Simulation summary

Formula & System & Method & Remark & Result \\
\hline
disordered RuO2 layer on Ru(0001), with 3.8 OH per nm² (a model of ruthenium's native oxide) & (cyclopentadienyl)trimethoxohafnium adsorbed, 1.57 nm² cell, gas at 10 Pa & transition-state theory on rev-vdW-DF2//r²SCAN+rVV10 & not checked against measurements; includes a change of the surface's moments; includes a rearrangement of the surface; its electronic state is in doubt; one patch of a glass that a learned potential made & log10 of the equilibrium fractional coverage of the molecular (non-dissociated) precursor state at 250 °C, ignoring its reactions -1.0 \\
TiN(111) with θ(O) = 1 at the next N sites and θ(H) = 1/3 on top of the O & reaction Ru(PhEt)(Et-chd) → C16H21Ru* + H* (by C-H scission; Ru(PhEt)(Et-chd) = (1-ethyl-1,4-cyclohexadiene)(ethylbenzene)ruthenium), 0.93 nm² cell & r²SCAN+rVV10 & not checked against measurements & ΔEr for forming the adsorbed products from the non-interacting reactants 1.14 eV \\
bare Cu(111) surface & reaction Ru(chd)(CO)3 → Ru(CO)3* + chd* (Ru(chd)(CO)3 = tricarbonyl(1,3-cyclohexadiene)ruthenium) at a full inhibitor layer of pyridine (bound by pyridine → C5H4N* + ½ H2; 4.7 per nm²), 1.48 nm² cell & rev-vdW-DF2//r²SCAN+rVV10 & not checked against measurements; a surface atom is drawn up, over an unknown barrier; from a constrained structure, not a true saddle & ΔETS (vs. separated reactants) 3.10 eV; activation energy from the adsorbed state 3.46 eV; shift of the transition-state energy by the inhibitor, inhibited less uninhibited surface, each at its best site 3.61 eV \\
bare W(110) surface & reaction [C6H6N]* + HfCp2Me2 → Me* + [C6H6N]Hf(C5H5)2Me* (HfCp2Me2 = bis(cyclopentadienyl)dimethylhafnium) at a full inhibitor layer of aniline (bound by aniline → C6H6N* + ½ H2; 2.7 per nm²), 1.48 nm² cell & r²SCAN+rVV10 & not checked against measurements & ΔEr for forming the adsorbed products from the non-interacting reactants -1.10 eV \\